At the DFT (r2SCAN) level, a neutral N vacancy in Y4N3S in R-3m (N-rich) shows a formation energy of 4.4 eV.
At the DFT (r2SCAN) level, a neutral N vacancy in Zr8In4CN3 in P-3m1 (N-rich) shows a formation energy of 4.5 eV.
At the DFT (r2SCAN) level, a neutral O vacancy in potassium neodymium tungstate in C2/m, No. 12 (O-rich chemical potentials) shows a formation energy of 5.2 eV.
At the DFT (r2SCAN) level, a neutral S vacancy in CuInSiS4 in I-4 (S-rich) shows a formation energy of 2.4 eV.
At the r2SCAN+rVV10 level, a neutral Ag vacancy in K2Ag2GeSe4 in Fddd, No. 70 (Ag-rich chemical potentials) shows a formation energy of 1.0 eV.
According to DFT (r2SCAN), a neutral Ga vacancy in MnGa2F6 in Pnma (Ga-rich) has a formation energy of 0.9 eV.
According to hybrid DFT (HSE06), a neutral O vacancy in perovskite zinc metagermanate in Pnma, No. 62 (O-rich chemical potentials) has a formation energy of 4.5 eV.
According to r2SCAN+rVV10, a neutral Ge vacancy in ZrGeTe3 in R-3, No. 148 (Ge-rich chemical potentials) has a formation energy of -1.2 eV.
At the DFT (r2SCAN) level, a neutral Ni vacancy in Ti-Ni-Cu compound TiNi2Cu in Pmmn, No. 59 (Ni-rich chemical potentials) shows a formation energy of 1.7 eV.
According to DFT (r2SCAN), a neutral In vacancy in yttrium indium nitride (Y2InN) in Cmcm, No. 63 (In-rich chemical potentials) has a formation energy of 1.9 eV.
At the DFT (r2SCAN) level, a neutral N vacancy in ZnAl2GeN4 in Pc, No. 7 (N-rich chemical potentials) shows a formation energy of 4.5 eV.
At the r2SCAN+rVV10 level, a neutral S vacancy in KHf4S8 in R-3m (S-rich) shows a formation energy of 4.4 eV.
At the DFT (r2SCAN) level, a neutral N vacancy in Ti8Hg4CN3 in P-3m1, No. 164 (N-rich chemical potentials) shows a formation energy of 4.9 eV.
According to DFT (r2SCAN), a neutral Hg vacancy in mercury beryllium sulfide (HgBeS2) in I-42d, No. 122 (Hg-rich chemical potentials) has a formation energy of 2.7 eV.
According to DFT (r2SCAN), a neutral N vacancy in scandium hafnium nitride (ScHf3N4) in Pm-3m, No. 221 (N-rich chemical potentials) has a formation energy of 3.6 eV.
According to DFT (r2SCAN), a neutral Se vacancy in Ho2ScSiSe2 in Immm, No. 71 (Se-rich chemical potentials) has a formation energy of 4.7 eV.